Simulation summary

| formula | symmetry | functional | remark | ΔH_mix relative to CoInSn (P4/mbm) and CoSnPb (P4/mbm) [meV atom⁻¹] |
|---|---|---|---|---|
| Co4 In1 Pb3 Sn4 | #38 | vdW-DF-cx | doubtful: it includes the strain energy of another functional's geometry | -2.464 |